crystal & symmetry & functional & remark & magnetic moment [μB per atom] \\
\hline
MgCo$_2$O$_3$ & Immm, no. 71 & GGA-PBEsol & not the ground state & 1.0 \\